Crystal	Symmetry	Method	Result
Y$_2$Rh$_{12}$Ge$_7$	P$\bar{6}$, no. 174	r2SCAN meta-GGA	Bader partial charge averaged over Y sites 1.81 e; Bader partial charge averaged over Rh sites -0.46 e; Bader partial charge averaged over Ge sites 0.27 e
ScHfAu$_6$	C2/m, no. 12	r2SCAN meta-GGA	Bader partial charge averaged over Sc sites 1.73 e; Bader partial charge averaged over Hf sites 1.95 e; Bader partial charge averaged over Au sites -0.61 e
Cr$_2$NiRh$_9$	P4/mmm, no. 123	r2SCAN meta-GGA	Bader partial charge averaged over Cr sites 1.03 e; Bader partial charge averaged over Ni sites 0.25 e; Bader partial charge averaged over Rh sites -0.26 e
Ta3MoZn8	P3m1	r2SCAN meta-GGA	Bader partial charge averaged over Ta sites 0.71 e; Bader partial charge averaged over Mo sites 0.05 e; Bader partial charge averaged over Zn sites -0.27 e
Ce$_2$SbON	I$\bar{4}$m2, no. 119	r2SCAN meta-GGA	Bader partial charge averaged over Ce sites 1.96 e; Bader partial charge averaged over Sb sites -1.20 e; Bader partial charge averaged over O sites -1.25 e; Bader partial charge averaged over N sites -1.48 e
Rh$_3$CuIn$_2$	P4/mmm, no. 123	r2SCAN meta-GGA	Bader partial charge averaged over Rh sites -0.53 e; Bader partial charge averaged over Cu sites 0.18 e; Bader partial charge averaged over In sites 0.71 e
BaAu$_4$In$_6$	P$\bar{6}$m2, no. 187	r2SCAN meta-GGA	Bader partial charge averaged over Ba sites 1.32 e; Bader partial charge averaged over Au sites -1.01 e; Bader partial charge averaged over In sites 0.45 e
Ca$_2$CuGa$_7$	P$\bar{4}$m2, no. 115	r2SCAN meta-GGA	Bader partial charge averaged over Ca sites 1.39 e; Bader partial charge averaged over Cu sites -0.34 e; Bader partial charge averaged over Ga sites -0.35 e
Ca$_8$Mg$_2$Ga	C2/m, no. 12	r2SCAN meta-GGA	Bader partial charge averaged over Ca sites 1.12 e; Bader partial charge averaged over Mg sites -2.88 e; Bader partial charge averaged over Ga sites -3.21 e
Ag$_2$ZrF$_6$	C2/c, no. 15	r2SCAN meta-GGA	Bader partial charge averaged over Ag sites 0.82 e; Bader partial charge averaged over Zr sites 2.88 e; Bader partial charge averaged over F sites -0.75 e
RbSc(SeO4)2	P-3	r2SCAN meta-GGA	Bader partial charge averaged over Rb sites 0.91 e; Bader partial charge averaged over Sc sites 2.21 e; Bader partial charge averaged over Se sites 3.03 e; Bader partial charge averaged over O sites -1.15 e
TlHgSbCl$_6$	P$\bar{3}$1c, no. 163	r2SCAN+rVV10	Bader partial charge averaged over Tl sites 0.79 e; Bader partial charge averaged over Hg sites 0.97 e; Bader partial charge averaged over Sb sites 1.70 e; Bader partial charge averaged over Cl sites -0.58 e
Y$_2$IrGa	P2$_1$/m, no. 11	r2SCAN meta-GGA	Bader partial charge averaged over Y sites 1.61 e; Bader partial charge averaged over Ir sites -2.30 e; Bader partial charge averaged over Ga sites -0.92 e
Cs$_4$BeSb$_2$	R$\bar{3}$m, no. 166	r2SCAN+rVV10	Bader partial charge averaged over Cs sites 0.70 e; Bader partial charge averaged over Be sites 1.35 e; Bader partial charge averaged over Sb sites -2.08 e
Rb$_3$TlZn$_2$F$_8$	P$\bar{3}$m1, no. 164	r2SCAN meta-GGA	Bader partial charge averaged over Rb sites 0.91 e; Bader partial charge averaged over Tl sites 0.87 e; Bader partial charge averaged over Zn sites 1.43 e; Bader partial charge averaged over F sites -0.81 e
La$_2$RhIrGe$_2$	Pmc2$_1$, no. 26	r2SCAN meta-GGA	Bader partial charge averaged over La sites 1.43 e; Bader partial charge averaged over Rh sites -0.98 e; Bader partial charge averaged over Ir sites -1.32 e; Bader partial charge averaged over Ge sites -0.28 e
Sc4Cu2Ga5	P2/m	r2SCAN meta-GGA	Bader partial charge averaged over Sc sites 1.48 e; Bader partial charge averaged over Cu sites -0.98 e; Bader partial charge averaged over Ga sites -0.79 e
CaAg$_2$Sn	Fm$\bar{3}$m, no. 225	r2SCAN meta-GGA	Bader partial charge averaged over Ca sites 1.35 e; Bader partial charge averaged over Ag sites -0.50 e; Bader partial charge averaged over Sn sites -0.36 e
In$_3$Sn	Immm, no. 71	r2SCAN meta-GGA	Bader partial charge averaged over In sites 0.05 e; Bader partial charge averaged over Sn sites -0.15 e
cubic PbMn$_7$O$_{12}$	-	r2SCAN+U	Bader partial charge averaged over Pb sites 1.44 e; Bader partial charge averaged over Mn sites 1.84 e; Bader partial charge averaged over O sites -1.20 e
SrMgAlSn2	I-4m2	r2SCAN meta-GGA	Bader partial charge averaged over Sr sites 1.40 e; Bader partial charge averaged over Mg sites 1.53 e; Bader partial charge averaged over Al sites 0.48 e; Bader partial charge averaged over Sn sites -1.70 e
NaSrInI$_4$	Imma, no. 74	r2SCAN+rVV10	Bader partial charge averaged over Na sites 0.87 e; Bader partial charge averaged over Sr sites 1.55 e; Bader partial charge averaged over In sites 0.66 e; Bader partial charge averaged over I sites -0.77 e
Ta3Al	Pm-3n	r2SCAN meta-GGA	Bader partial charge averaged over Ta sites -0.03 e; Bader partial charge averaged over Al sites 0.08 e
La$_2$Rh$_3$PdIn$_2$	P3m1, no. 156	r2SCAN meta-GGA	Bader partial charge averaged over La sites 1.49 e; Bader partial charge averaged over Rh sites -0.92 e; Bader partial charge averaged over Pd sites -0.79 e; Bader partial charge averaged over In sites 0.28 e